First-principles data

H2O(ads) on bare cubic-phase TaN(100), distorted, molecular adsorption, coverage 0.65 nm⁻² by RPBE (remark: the thin slab distorts; the surface is metastable, as it has a lower form; at best metastable, as a reacted form is lower in r2SCAN+rVV10) → min. d(O–Ta), adsorbate O to surface Ta 2.35 Å